Simulation summary

Calculations on KBiZnTe3 [P21/m] with r2SCAN+rVV10 yield an occupied Zn 3d band center relative to the valence band maximum of -6.74 eV, a Te 5s orbital occupancy per atom of 1.9, an occupied Te 5s band center relative to the valence band maximum of -10.34 eV, a Te 5p orbital occupancy per atom of 4.8 and an occupied Te 5p band center relative to the valence band maximum of -1.73 eV.

With r2SCAN, we obtain for monoclinic Co2Ti3Si4 [C2/m] an electric field gradient (EFG) Vzz at cobalt nuclei of 3.71 ×10²¹ V/m², a Co-site field-gradient asymmetry parameter of 0.74, an absolute value of eQV_zz/h at the cobalt nucleus of 37.6 MHz and a highest pure quadrupole resonance frequency of cobalt of 7.60 MHz.